Within PBEsol, the band of the bend of OH bonded to Si (mixed with the Si-O stretch of OH bonded to Si; motion of the slab's own bonds; one mode per cell) at the reacting site before the step O-SiMe3* + ZrCp(NMe2)3 → O-Zr(C5H5)(NMe2)2* + SiMe3(NMe2) (earlier: SiMe3(NMe2) binds at O-H and loses NMe2 as HNMe2) on α-cristobalite SiO2(101) with 4.9 single silanols per nm² (1.6 nm² cell) (remark: not checked against measurements; rough, from few k-points) is found to have an infrared intensity (per cell, summed over both in-plane directions) of 82 km/mol.